DFT results

Within RPBE//r²SCAN+rVV10, the reaction NMe2* → MeN=CH2* + H* (ligand's decomposition on a metal; following HNMe2 → NMe2* + H) on adsorbate-free Ru(0001) (periodic surface cell, 1.01 nm²) (remark: not checked against measurements) is found to have an E_rxn of -0.23 eV.
the dissociation step c-CH(O)CHCHCHCH(ad) → c-C5H5(ad) + O(ad) on molybdenum (110) was studied in RPBE//rev-vdW-DF2 (remark: not checked against measurements), where its ΔE of reaction with adsorbates at infinite separation equals -1.65 eV.